Computed values

With ωB97M(2)//PBE0-D3(BJ), we obtain for the gas-phase reaction Ru(guan)2 → Ru(guan) + guan (guan: N,N'-diisopropyl-2-dimethylamidoguanidinato) (remark: not checked against measurements; a ground state's spin is unsure) a reaction enthalpy for bond cleavage at 298 K of 456.3 kJ/mol.

Calculations on the reaction Ru(chd)(CO)3 → Ru(chd)(CO)2* + CO (neutral ligand's displacement; chd = 1,3-cyclohexadiene) on α-cristobalite SiO₂(101) with 4.9 Q3 silanols (single Si-OH) per nm² (1.63 nm² slab cell) with transition-state theory on HSE06-D3(BJ)//r²SCAN+rVV10 (remark: not checked against measurements) yield a log10 of the rate constant in s⁻¹ from the adsorbed state at 100 °C of -7.2, a log10 of the rate constant in s⁻¹ from the adsorbed state at 200 °C of -2.7, a log10 of the rate constant in s⁻¹ from the adsorbed state at 300 °C of 0.2 and a log10 of the rate constant in s⁻¹ from the adsorbed state at 400 °C of 2.2.

Calculations on an O atom (bonded to 2 In and 1 Zn; to 2 In, 1 Ga and 1 Zn without the defect; 2.65 Å from the defect) at an O vacancy (charge 0; the missing O was bonded to 2 In, 1 Ga and 1 Zn; nearest metals Zn at 1.5 Å, In at 1.9 Å, Ga at 2.1 Å, In at 3.0 Å and Ga at 3.6 Å) in a-InGaZnO₄ model prepared by cooling at 3 K/ps with DFT-r2SCAN (remark: not checked against measurements; a learned potential made the glass; includes a lasting rearrangement of the glass; with the core hole its sign may differ) yield an initial-state O 1s binding energy relative to the average for oxygen in the defect-free film of -0.78 eV and an O 1s BE shift (initial state only, same atom, defective minus pristine) of -0.27 eV.

Calculations on the third intermediate in the aqueous cleavage of the Si-O bond of SiF3-OSi(OH)3 (a cluster model of SiO2) by HO2⁻ (keeping its O-O bond) (3 further explicit waters, etchant at 1 mol/L, associative path; at this point: adduct) with ωB97M-V/SMD//B3LYP-D4 yield a Wiberg index of the scissile Si–O bond to the leaving group of 0.58, a q_IAO(central Si) of 1.93 e and an IAO charge q(O) of the leaving atom of -1.04 e.

With DFT-r2SCAN, we obtain for tetragonal MoSi₂ (I4/mmm, #139) (C11b phase, tensile loading in the [001] direction with the other stresses relaxed, hydrostatic pressure fixed at 4 GPa, stress and strain measured from the hydrostatically loaded state) a lowest normal-mode frequency of a small supercell at tensile strain ε = 10% (centre-of-mass translations omitted, negative for an unstable mode) of -0.18 THz.

Calculations on tetragonal (P42/nmc) HfO₂ co-doped with 12.5 at.% Lu and 12.5 at.% Nb (cation basis) (0 GPa, Hf₂₄Lu₄Nb₄O₆₄ quasirandom supercell, single configuration) with r²SCAN+rVV10 yield a mean atomic charge of Lu from Bader analysis of 2.24 e, a mean atomic charge of Hf from Bader analysis of 2.74 e, a mean atomic charge of Nb from Bader analysis of 2.84 e and a mean atomic charge of O from Bader analysis of -1.34 e.

Calculations on an O atom (bonded to 1 Ga and 2 Zn at 1.81 to 1.95 Å) in amorphous mixed oxide of indium, gallium and zinc in the atomic proportions 1:1:4 (undefected host, quenched structure no. 4) with HSE06 on r²SCAN geometries (remark: such values missed their lab check; a learned potential made the glass) yield a ¹⁷O quadrupole coupling constant (C_Q) of 5.41 MHz.

With r²SCAN on r²SCAN+rVV10 geometries, we obtain for an O atom (in C2H5O2; bonded to H and C) of reacted acetic acid (turned into C2H5O2 (with H from the slab, on Si)) on (2×1)-reconstructed Si₀.₅Ge₀.₅(100) with each dimer atom capped by a single H (surface concentration Γ = 0.82 nm⁻²) (remark: one random arrangement of the alloy; other products may be lower) a ground-state QTAIM charge of O of -1.23 e, a net Bader charge of the core-ionized oxygen atom, core-hole charge included of -0.74 e and a Bader electrons gained by the adsorbate upon core-hole creation (overestimates the charge transfer) of 0.13.

Calculations on Ru divacancy in hexagonal Ru (P6₃/mmc, #194) with DFT-PBEsol (remark: not checked against measurements) yield a binding energy of the complex (isolated defects minus complex) for 2 × Ru vacancy of 0.28 eV.

Calculations on an O atom (bonded to 3 In at 2.10 to 2.18 Å) in amorphous indium-gallium oxide (1:1 In:Ga) (undefected host, quenched structure no. 4) with DFT-r2SCAN (remark: such values missed their lab check; a learned potential made the glass) yield a ¹⁷O quadrupole coupling constant (C_Q) of 5.64 MHz and an EFG tensor asymmetry of 0.14.

Calculations on Na on Hf's site in HfO2 (P42/nmc) with DFT-HSE06 (remark: this charge state isn't settled) yield a Na–O nearest-neighbour bond length for charge -1 of 2.25 Å, a displacement of Na from the lattice site in charge state -1 of 0.09 Å, a Na–O nearest-neighbour bond length for charge -3 of 2.30 Å and a displacement of Na from the lattice site in charge state -3 of 0.00 Å.

With transition-state theory on r²SCAN+rVV10, we obtain for the reaction C6H6N* + H2 → aniline + H* at a full inhibitor layer of aniline (bound by aniline → C6H6N* + ½ H2; 2.0 per nm²) on bare (0001) face of cobalt (supercell area 1.47 nm², p_gas = 10 Pa) (remark: this method missed its lab check on layers' densities and losses; the loss may only thin the layer) a log10 of the site-normalized net reaction rate in s⁻¹ at 150 °C, with competing channels neglected of -2.0, a log10 of the site-normalized net reaction rate in s⁻¹ at 250 °C, with competing channels neglected of -1.2, a log10 of the site-normalized net reaction rate in s⁻¹ at 350 °C, with competing channels neglected of -0.6 and a log10 of the site-normalized net reaction rate in s⁻¹ at 450 °C, with competing channels neglected of -0.2.

With r²SCAN+rVV10, we obtain for the reaction SiCl4(g) → SiCl3* + Cl* (dissociative adsorption) at two bonded surface atoms (bare Si and bare Si) on otherwise H-covered Si(110) (1.25 nm² cell) a difference in zero-point energy between the transition state and the adsorbed state of 0.00 eV, a difference in zero-point energy between the transition state and the separated reactants of 0.02 eV, a ΔE_ZPE of adsorption, prior to reaction of 0.01 eV and a change in the product's energy relative to the separated reactants on including ZPE of 0.04 eV.

Calculations on a Cl atom (bonded to Hf, and to Al of the surface; Cl-Hf 2.56 Å, Cl-surface Al 2.29 Å) of intact adsorbed HfCl4 on clean (0001)-oriented α-Al₂O₃ surface (surface concentration Γ = 0.73 nm⁻²) with PBEsol ΔSCF on r²SCAN+rVV10 geometries (remark: not checked against measurements; at best metastable, as a reacted form is lower) yield a ΔE_B(Cl 2p3/2) relative to Hf-bonded Cl in HfCl₄ gas of -1.01 eV.

Calculations on SnCl4 adsorbed on Ge(100)-(2×1):H with one H per dimer atom (lateral cell area: 1.28 nm²) with r²SCAN+rVV10 yield a shortest distance from the molecule's Sn to the surface's H of 2.94 Å.

With PBEsol ΔSCF on r²SCAN geometries, we obtain for a Ti atom (bonded to 1 O at 1.89 Å and 6 N at 2.05 to 2.34 Å; bonded to the added O; 2.1 Å into the electrode from the electrode's outer plane against the amorphous HfO2) at interstitial O (3.2 Å into the electrode from the electrode's outer plane against the amorphous HfO2) in a stack of TiN(001)/a-HfO₂/a-SiO₂/TiN(001) with 1.7 nm⁻² of excess O (remark: atoms' shifts narrowly missed their lab check; one small model of the interface) a Ti 2p3/2 BE (vs. E_F, calibrated to one measured line) of 455.76 eV, a shift in the titanium 2p binding energy from its average in the interior of the electrode in the structure without the defect of 0.19 eV, an initial-state Ti 2p CLS vs. the mean electrode-interior line without the defect of 0.11 eV and a Ti 2p final-state shift vs. the mean peak position in the electrode interior in the absence of the defect of 0.08 eV.

Calculations on the CH₃C(C)(CH₃)NH₂/Ir(111) adsorption system with RPBE//rev-vdW-DF2 (remark: the same calculation in rev-vdW-DF2 missed its lab check) yield a ΔE_form with CH₄, NH₃ and H₂ gases as the energy reference of 3.82 eV.

Calculations on Y on In's site in bixbyite In2O3 (Ia-3) (on the 24d site with 6 O neighbours at a mean 2.19 Å, in the growth that favours it most, with chemical potentials relative to the elements of -5.08 eV for Y and -0.02 eV for In) with r²SCAN with HSE06 band edges (remark: not checked against measurements) yield an E_f(q = 0, E_F = E_VBM) of 0.32 eV and a defect formation enthalpy with the Fermi energy at midgap of 0.32 eV.

With DLPNO-CCSD(T)/CBS//B3LYP-D4 plus ωB97M-V/SMD solvation, we obtain for the aqueous reaction H2O2 + SiH(GeH3)(SiH3)2 → H2O + Si(OH)(GeH3)(SiH3)2 (undissociated molecules at 1 mol/L in pure water, no explicit solvent) (remark: checked against only a few measurements) a Gibbs free energy of reaction at 25 °C of -403.5 kJ/mol.

With ωB97M-V//ωB97X-D3(BJ), we obtain for the O-loss channel forming CoBr⁻ in DEA to gaseous CoOBr (remark: not checked against measurements; unsure, as CCSD(T) disagrees; a ground state's spin is unsure) a thermodynamic threshold energy at 0 K of 2.42 eV.

Calculations on Cu (Fm-3m) (in shear on (001) along [110], other stresses relaxed) with DFT-PBEsol (remark: not checked against measurements; in r2SCAN an instability sets in before the peak) yield a γ_eng at τ_peak of 21 %.

With binary-encounter-Bethe (BEB) theory on Hartree-Fock orbitals with an ωB97M-V threshold, we obtain for gaseous Ir(OH)2 (name: dihydroxoiridium) (remark: not checked against measurements; Hartree-Fock's electronic state may differ from DFT's; a ground state's spin is unsure; spin-contaminated) a total ionization cross section at an incident electron energy of 10 eV of 0.0703 Å², a total ionization cross section at an incident electron energy of 12 eV of 0.335 Å², a total ionization cross section at an incident electron energy of 15 eV of 1.19 Å², a total ionization cross section at an incident electron energy of 20 eV of 2.97 Å², a total ionization cross section at an incident electron energy of 30 eV of 5.69 Å² and a total ionization cross section at an incident electron energy of 50 eV of 8.06 Å².

Calculations on the point defect N_O in tetragonal BaTiO₃ (P4mm, #99) (Wyckoff position 2c, coordinated by 2 Ti at an average distance of 1.99 Å) with r²SCAN with HSE06 band edges (remark: the perfect host is probably unstable at 0 K; such peaks were too low in GaN; this method missed its lab check on levels) yield a peak emission energy E_em for electron capture at charge 0 (if radiative) of 0.79 eV.

With rev-vdW-DF2, we obtain for a 5-layer stack of WSe2 in AbA BaB CbC BaB AbA stacking (sites lettered from the bottom, anions in capitals) (remark: not checked against measurements) a VBM relative to the vacuum level above of -5.107 eV and a CBM vs. vacuum (top surface) of -4.055 eV.